First-principles data

| Crystal | Symmetry | Method | Remark | ΔH_f [eV per atom] |
|---|---|---|---|---|
| ZrAuIn | F-43m | SCAN | - | -0.83 |
| In3AuO6 | P-1 | r²SCAN+D3(BJ) | doubtful: it includes the strain energy of another functional's geometry | -1.44 |